Simulation summary

At the r²SCAN level, Sr2Pd2Ga (Fdd2) shows a volume of 24.3 Å³ per atom.

At the r2SCAN+rVV10 level, Rb2Mn3S4 (Ibam, orthorhombic) shows a largest spin moment within a sphere of 4.07 μB.